Computed values

With r2SCAN meta-GGA, we obtain for the gold antimonide Au3Sb2 in Ibam a formation energy of 0.02 eV atom⁻¹.
Calculations on CmFeC2 in Amm2 with r2SCAN meta-GGA yield a formation energy of -0.15 eV atom⁻¹.
Calculations on Tl2GeAs2S6 in P-3 with r2SCAN+rVV10 yield a formation energy of -0.32 eV atom⁻¹.
Calculations on the lithium gadolinium manganese oxide LiGdMnO3 in Cmcm with r2SCAN+U yield a formation energy of -2.45 eV atom⁻¹.
With r2SCAN+rVV10, we obtain for La3Sb2S in Fddd a formation energy of -1.80 eV atom⁻¹.
With r2SCAN meta-GGA, we obtain for intermetallic Ba3Ni3Ga8 in Immm a formation energy of -0.37 eV atom⁻¹.
Calculations on intermetallic Ti4IrZn3 in P4/mmm with r2SCAN meta-GGA yield a formation energy of -0.41 eV atom⁻¹.
Calculations on TmYO2(CN2) in P3m1 with r2SCAN meta-GGA yield a formation energy of -2.44 eV atom⁻¹.